DFT results

When MoOCl4 adsorbed on hydroxylated monoclinic HfO2(-111), with 2.3 terminal OH and 2.3 bridging OH per nm² (coverage 0.76 per nm², intact) is calculated with HSE06-D3//r2SCAN+rVV10 (remark: not checked against measurements; partly dissociated, with a bond stretched by over 18%; a bond of the surface opens), the E_ads (negative for stable adsorption) is -2.84 eV. When Ce-doped polar orthorhombic ZrO2 (Pca2₁) with Ce on 6.25% of cation sites (+2% biaxial strain relative to the polar phase's (111) plane, lowest-energy orientation for this phase, one Zr30Ce2O64 SQS cell) is calculated with r2SCAN (remark: not checked against measurements), the smallest pseudocubic lattice constant is 5.143 Å, the median of the three pseudocubic lattice parameters is 5.158 Å and the maximum pseudocubic lattice parameter is 5.353 Å. When an O atom (bonded to 1 In, 1 Ga and 1 Zn; 2.59 Å from the defect) at interstitial H (charge -1; as a hydroxyl; nearest metals Ga at 2.4 Å, In at 2.5 Å, Zn at 2.6 Å, In at 2.6 Å and Ga at 3.5 Å) in a-InGaZnO4 (cooling rate 3 K/ps) is calculated with HSE06 on r2SCAN geometries (remark: such values missed their lab check; a learned potential made the glass; metals trap two of the electrons, and in HSE06 such forms are almost never as stable as charge +1; includes a lasting rearrangement of the glass), the nuclear quadrupole coupling constant C_Q of ¹⁷O is 5.70 MHz. We ran PBEsol on polar orthorhombic (Pca21) HfO2 with Mo on 6.25% of the cation sites and compensating vacancies on 3.12% of the cation sites (stress-free, one quasi-random Hf29Mo2O64 cell) (remark: not checked against measurements) and found that its unit-cell edge length a is 5.233 Å, its b-axis length is 4.998 Å and its lattice parameter c is 5.032 Å. When the reaction NH3* + Cl* → NH2* + HCl* on γ-TiAl(110) is calculated with non-spin-polarized r2SCAN+rVV10//rev-vdW-DF2 in VASP (remark: the same calculation in rev-vdW-DF2 missed its lab check; these minima needn't be the lowest), the intrinsic forward barrier from the minimum immediately before the transition state is 1.808 eV and the intrinsic reverse barrier from the local minimum adjoining the transition state on the product side is 0.611 eV. When a pair made of tin-site indium and an oxygen vacancy defect (InSn–VO) in cassiterite (SnO2) (lowest-energy configuration for each charge state) is calculated with HSE06 (remark: not checked against measurements), the change in charged-state formation energy at EF = VBM, q = +1, hydrostatic ΔV/V = -1.5% is 75 meV, the change in charged-state formation energy at EF = VBM, q = +1, hydrostatic ΔV/V = +1.5% is -85 meV, the strain-induced shift in formation energy under -2% in-plane biaxial strain on (001), q = +1, EF = E_VBM is 34 meV, the strain-induced shift in formation energy under +2% in-plane biaxial strain on (001), q = +1, EF = E_VBM is -107 meV, the formation energy relative to the unstrained crystal at -1% strain under [100] uniaxial stress, charge +1, Fermi energy at the valence band edge is 0 meV and the formation energy relative to the unstrained crystal at +1% strain under [100] uniaxial stress, charge +1, Fermi energy at the valence band edge is -11 meV. When (Mg, Si)-codoped w-GaN with Mg on 4.17% and Si on 4.17% of cation sites (zero external stress, single Ga44Mg2Si2N48 SQS cell, lowest-lying free (unconstrained) switching path found, 48-f.u. cell) is calculated with LDA (remark: not checked against measurements), the energy barrier to polarisation reversal, ΔEb is 119.7 meV per formula unit. When the first transition state in the aqueous cleavage of the Si-Si bond of SiH2(OH)-SiH2F (a cluster model of silicon) by OH⁻ (3 further explicit waters, etchant at 1 mol/L, associative path; at this point: Si-O forms and H transfer) is calculated with B3LYP-D4/C-PCM, the Si–Si distance to the leaving group is 2.341 Å, the imaginary frequency magnitude is 93 1/cm, the r(Si–O, forming) is 2.503 Å and the ∠(incoming group···central atom–leaving group) is 74 degrees. We ran DD-PBE0 on F on O's site in amorphous In-Zn oxide (In:Zn = 1:2) (mean over sites, Fermi level at the conduction band minimum, against ½F2 and ½O2) (remark: a learned potential made the glass; not checked against measurements; the sites that gave a value needn't be typical; some sites trap no further electrons; some of its traps are shallow in r2SCAN, and may ionise in a larger cell) and found that its formation energy at charge -1 is 0.36 eV. We ran harmonic transition-state theory on r2SCAN+rVV10//rev-vdW-DF2 on CHOH(ads) → COH(ads) + H(ads) on Si-terminated PtSi(011) (axes b < a < c) (remark: the same calculation in rev-vdW-DF2 missed its lab check on barriers; the surface itself rearranges) and found that its log10(k_rev/s⁻¹) at 300 °C, per site at unit coverages is 2.0. When the second transition state in the aqueous oxidation of the Si-Sn bond of SiH2(OH)-SnH3 (a cluster model of SiGeSn) by H2O2 (3 further explicit waters, etchant at 1 mol/L, multistep oxidation; at this point: Sn-O forms, O-O breaks and H transfer) is calculated with B3LYP-D4/C-PCM, the interatomic distance r(Si-Sn) for the bond to the departing group is 3.373 Å and the imaginary frequency magnitude is 251 1/cm. When a Zn atom (neighbours O at 2.03, 2.06, 2.11 and 2.12 Å; H at 1.77 Å; nearest metal In at 2.99 Å; 1.77 Å from the defect) at interstitial H (charge -1; as H on metal; nearest metals Zn at 1.8 Å, In at 1.8 Å, In at 2.8 Å, Ga at 2.9 Å and In at 3.0 Å) in non-crystalline In–Ga–Zn oxide with [In]:[Ga]:[Zn] = 4:1:1 is calculated with HSE06 ΔSCF on r2SCAN geometries (remark: not checked against measurements; a learned potential made the glass; usually not the lowest form at this charge; without the cell's charged background, about 0.2 eV higher per unit of positive charge), the Zn 2p chemical shift in binding energy, referenced to the average of all Zn sites in the defect-free film is -0.09 eV. We ran transition-state theory on r2SCAN+rVV10 on one He atom in a-Si3N4 (diffusion bottleneck in one simulation cell, ring of 4 Si + 4 N, center 1.62 Å from the nearest unperturbed host atom, closest contact d(He–Si) = 1.78 Å) (remark: not checked against measurements; a learned potential made the glass; uncertain by an order of magnitude or more; a real film may be far more permeable) and found that its log_10 of the 25 °C dilute-gas permeability through that cell, expressed in mol s⁻¹ m⁻¹ Pa⁻¹ is -54.3, its log_10 of the 200 °C dilute-gas permeability through that cell, expressed in mol s⁻¹ m⁻¹ Pa⁻¹ is -39.2, its log_10 of the 400 °C dilute-gas permeability through that cell, expressed in mol s⁻¹ m⁻¹ Pa⁻¹ is -31.6 and its log_10 of the 900 °C dilute-gas permeability through that cell, expressed in mol s⁻¹ m⁻¹ Pa⁻¹ is -24.0. We ran r2SCAN+rVV10 on the reaction O-H* + Mo(NMe2)4 → O-Mo(NMe2)3* + HNMe2 (Mo(NMe2)4 = tetrakis(dimethylamido)molybdenum) at a full inhibitor layer of bis(dimethylamino)dimethylsilane (bound by SiMe2(NMe2)2 + H* → SiC4H12N* + C2H7N; 1.8 per nm²), less one molecule per cell, on amorphous Al2O3 with 7.2 OH/nm² (1.11 nm² supercell) (remark: not checked against measurements; an unconfirmed saddle; one patch of a glass that a learned potential made; the slab has a lower form) and found that its apparent activation energy relative to the separated reactants is -0.89 eV and its change in transition-state energy due to the inhibitor (inhibited − uninhibited, most favorable site on each) is 0.25 eV. When an O vacancy with added 2 H near the interface of amorphous SiO2 on amorphous InGaZnO4 (model 2) (in the amorphous SiO2, 0.5 Å away from interface 2) is calculated with HSE06 (remark: one site in one model; includes a wider rearrangement of the stack; not checked against measurements), the E_bind(2 H) referenced to free atoms, positive for binding, q = +2 for both initial and final states is 6.65 eV and the total energy gain from adding 2 free H atoms, with the Fermi level at the bottom of the conduction band of amorphous InGaZnO4 is 6.60 eV. We ran ωB97X-D3(BJ) on gaseous SiI⁺ (singlet, cation of: iodosilylidyne radical) and found that its zero-point vibrational energy is 0.030 eV and its harmonic frequency is 484 1/cm. When the reaction H2* → 2 H* on Mo(110) precovered with 2.9 (CH3)3CN per nm² (1.75 nm² cell) is calculated with rev-vdW-DF2 (remark: this method missed its lab check on clean surfaces' barriers; an adsorbed state may be short-lived; it may split as it lands), the forward activation barrier from the adsorbed reactant is 0.06 eV. When the reaction of RhCl3 with N2H4 to form Rh(NH2NH)Cl2 and HCl in the gas phase is calculated with PW6B95-D3(BJ)//ωB97X-D3(BJ) (remark: the same calculation in ωB97M-V missed its lab check on transition metals' reaction enthalpies; a ground state's spin is unsure), the ΔHr(T = 298 K) is -98.2 kJ/mol. When V_O in a-In-Ga-Zn-O (In:Ga:Zn = 5:1:3) (structure 4, 168 atoms per cell) is calculated with HSE06 (relaxed in HSE06) (remark: a learned potential made the glass; not checked against measurements; corrected for the glass's own relaxation), the migration energy for long-range transport measured from the global-minimum site, charge state +2 is 1.71 eV. We ran ωB97M-V//ωB97X-D3(BJ) on the gas-phase ion-pair formation e⁻ + ZnMe(O2CH) → Zn(O2CH)⁻ (rearranged) + CH3⁺ + e⁻ (remark: not checked against measurements) and found that its reaction threshold energy from thermochemistry at 0 K is 10.94 eV. When germanium-site carbon (CGe) in argutite (GeO2) is calculated with r2SCAN (remark: this charge state isn't settled), the m_loc(C), q = +3, PAW-sphere projection is -0.01 μ_B. When the fcc Cu(111) / 4 atomic planes of Mo2N (fcc metal with ordered N in half of its octahedral holes)(001) / fcc Cu(111) junction (listed from the bottom up, matched at 10:3:10 surface cells, strained by up to 2%, each crystal's close-packed rows turned from the last one's by 14° then 14°, the two leads twinned) is calculated with r2SCAN + Landauer transport (remark: this method missed its lab check on sharp joins of pure metals; an idealized interface), the specific resistance (resistance × area) is 2.49 fΩ m², the average electron reflection coefficient is 73.5 % and the Landauer conductance per unit cross-sectional area is 0.2954 ×10¹⁵ S/m². We ran harmonic transition-state theory on rev-vdW-DF2 on the reaction Rh(hfac)(CO)2* → Rh(CF3C(O)CC(CF3)O)(CO)2* + H* on Rh(111) (hfac: hexafluoroacetylacetonate) (remark: this method missed its lab check on barriers) and found that its log10 kf(200 °C) in s⁻¹ is 0.4, its log10 kf(300 °C) in s⁻¹ is 2.7, its log10 kf(400 °C) in s⁻¹ is 4.3, its log10(k_rev/s⁻¹) at 300 °C, per site at unit coverages is 3.7 and its log10 of the reactive sticking coefficient at 300 °C is 0.0. When gaseous GeMe3(CF3) (name: trimethyl(trifluoromethyl)germane) is calculated with ωB97M-V//ωB97X-D3(BJ) (remark: not checked against measurements), the VIE is 10.78 eV and the AIE is 9.45 eV.